The (110) surface of ScTaFeCo in P4mm (8.7 Å film) was studied in SevenNet-l3i5 (machine-learned potential), where its surface energy γ equals 1.4 J/m^2.

the hexagonal rhenium diboride (101̄0) surface (film thickness 10.1 Å) was studied in r2SCAN+D3(BJ)-ATM (remark: doubtful: it includes the strain energy of another functional's geometry), where its surface energy γ equals 3.6 J/m^2.

the Al₂CuRh (1 1 0) surface in P4/mmm (film thickness 4.2 Å) was studied in PBEsol, where its surface energy γ equals 1.6 J/m^2.

Within r2SCAN, the trigonal barium disilicide (112̄0) surface (film thickness 8.2 Å) is found to have a surface energy γ of 0.5 J/m^2.

the ordered Mg₀.₅Cd₀.₅Te (112̄0) surface in P3m1 (film thickness 6.9 Å) was studied in PET-OMat-S (machine-learned potential), where its surface energy γ equals 0.2 J/m^2.

The (11-20) surface of LiInAsCl in R3m (8.4 Å film) was studied in revPBE, where its surface energy γ equals 0.3 J/m^2.

Within PET-MAD-S 1.6 (machine-learned potential), the marcasite-type ruthenium diantimonide (0 1 0) surface (film thickness 10.0 Å) is found to have a surface energy γ of 1.2 J/m^2.

the Ni₂Pt (0 1 0) surface in P2₁/m (film thickness 6.7 Å) was studied in MEAM (force field), where its surface energy γ equals 1.9 J/m^2.

the IrMo (112̄0) surface in P6̄m2 (film thickness 8.2 Å) was studied in PET-OMAD-S (machine-learned potential), where its surface energy γ equals 3.1 J/m^2.

Within LDA, the Ge₅SSe₂Te₂ (0 1 0) surface in Cm (film thickness 6.0 Å) (remark: doubtful: it includes the strain energy of another functional's geometry) is found to have a surface energy γ of 0.6 J/m^2.

The (10-10) surface of Sc2AlN3 in P-3m1 (8.0 Å film) was studied in PBEsol, where its surface energy γ equals 3.2 J/m^2.

The (100) surface of LiFeP in P4/nmm (5.5 Å film) was studied in r2SCAN (remark: doubtful: it includes the strain energy of another functional's geometry), where its surface energy γ equals 1.8 J/m^2.

The (010) surface of Zr4CN3 in C2/m (6.5 Å film) was studied in r2SCAN (remark: doubtful: it includes the strain energy of another functional's geometry), where its surface energy γ equals 3.1 J/m^2.

Within PET-OMAD-S (machine-learned potential), the tantalum diarsenide (1 0 0) surface in C2/m (film thickness 8.1 Å) is found to have a surface energy γ of 1.6 J/m^2.

The (001) surface of Ni3Bi4 in C2/m (16.6 Å film) was studied in PBE, where its surface energy γ equals 0.4 J/m^2.

the aluminum (1 1 1) surface in Fm3̄m (film thickness 11.7 Å) was studied in WC (remark: doubtful: it includes the strain energy of another functional's geometry), where its surface energy γ equals 0.9 J/m^2. When Al (Fm-3m) is measured, the mean surface energy is 0.98 J/m² (crystal-vapor).